Calculated properties

H-precovered InN(0001), reaction site excepted, reaction CH3* + H* → CH2* + H2(g) (elimination from an adsorbed fragment; the group's H leaves with the other site's H) at two neighbouring top atoms (In-CH3 and In-H), 0.75 ML H coverage, 1.30 nm² surface cell
functional: transition-state theory on rev-vdW-DF2//r²SCAN+rVV10
remark: not checked against measurements
lg(k/s⁻¹) at 400 °C: -3.7
lg(k/s⁻¹) at 550 °C: -1.0
lg(k/s⁻¹) at 700 °C: 0.9

the reaction Ru(CH3C(O)CHC(CH2)O)(acac)2* → Ru(acac)2* + CH3C(O)CHC(CH2)O* on Ru(10-11), acac: acetylacetonate
functional: harmonic transition-state theory on r²SCAN+rVV10//rev-vdW-DF2
remark: the same calculation in rev-vdW-DF2 missed its lab check on barriers; close to its periodic image, so may depend on the cell's size
base-10 logarithm of the forward reaction rate constant in s⁻¹ at 200 °C: 1.7
base-10 logarithm of the forward reaction rate constant in s⁻¹ at 300 °C: 3.9
base-10 logarithm of the forward reaction rate constant in s⁻¹ at 400 °C: 5.4

beta-Si3N4, C dopant on a Si site complexed with a C dopant on a Si site, total magnetic moment 1 μB for q = -1 and 0 μB for q = -2, metastable configuration at q = -1
functional: HISS
remark: one charge is never the lowest (negative U); from an extrapolated curve; such barriers missed their lab check, and real ones can be far lower
classical hole-capture energy barrier from the crossing of the configuration-coordinate curves, initial charge -2: 0.30 eV

wurtzite GaN (P63mc), Mn on Ga's site, charge +1, spin 3/2, about Cs symmetry, nucleus: Mn with 4 N at 1.87 to 1.91 Å, part of the defect and with the most spin
functional: PBEsol on HSE06 geometries
remark: not checked against measurements
⁵⁵Mn quadrupole coupling constant C_Q: 68.9 MHz

diamond cubic Si (Fd-3m), substitutional B complexed with a C interstitial, overall spin moment 0 μB when the defect charge is +1, 1 μB when it is 0
functional: HSE06 hybrid DFT
transition level ε(+/0) measured from the VBM: 0.15 eV
transition level ε(+/0) measured down from the CBM: 0.99 eV

unfunctionalized RuAl(110), ordered monolayer of the alcohol C18H38O (R-OH → RO* + ½ H2, R = octadecyl), coverage 3.99 molecules nm⁻², 1 per surface cell
functional: rev-vdW-DF2
remark: r2SCAN+rVV10's magnetism here may be an artefact
number of gauche defects in the tails: 0 per cell
mean number of surface anchoring bonds: 3 per molecule
avg. bond length, adsorbate O to substrate Al: 2.00 Å
d(O_mol–Ru_surf): 2.34 Å

GeO2/Ge(001) interface with a nearby oxygen vacancy, distance to interface 2 = 0.9 Å, in a-GeO2, Ge coordination number 2
functional: HISS
remark: one site in one model; one charge is only metastable; the same calculation in HSE06 missed its lab check
(+2/0) charge transition level above the Ge VBM: -0.87 eV
(+1/0) charge transition level above the Ge VBM: -1.78 eV
(0/-1) charge transition level above the Ge VBM: 2.42 eV
(0/-2) charge transition level above the Ge VBM: 1.70 eV
(-1/-2) charge transition level above the Ge VBM: 0.97 eV

bixbyite In2O3, Au dopant on an In site, In position of site symmetry S6, charge state 0
functional: DFT (PBEsol)
shortest Au–O distance around Au (×4): 2.04 Å
Au–O bond-stretching stiffness for each of the 4 O atoms closest to Au: 10.4 eV/Å²
distance from Au to each of its 5th through 6th closest O neighbors: 2.58 Å
Au–O stretching force constant for the 5th to 6th nearest O atoms: 1.0 eV/Å²